Computed values

crystal  symmetry  functional  in-plane m_e* [m_0]  density-of-states mass of conduction electrons [m_0]  effective density of states at the conduction band edge at 300 K [per cm³]  ΔE to next CB [eV]  m_h* [m_0]  intralayer hole effective mass [m_0]
LiInP2Se6  C2  r2SCAN+rVV10  0.22  0.31  4.3e+18  1.10  0.76  0.55